Within r2SCAN on HSE06 geometries, yttrium on the aluminum site neighboring interstitial nitrogen in wurtzite AlN (P63mc) (charge +1, spin 1, about C1 symmetry, nucleus: N with 1 N at 1.25 Å, 2 Al at 1.81 to 2.30 Å and 1 Y at 2.31 Å, part of the defect and with the most spin) is found to have a quadrupole coupling eQVzz/h of ¹⁴N of -0.73 MHz and a net spin on the atom (in its Voronoi cell) of 0.918 electrons.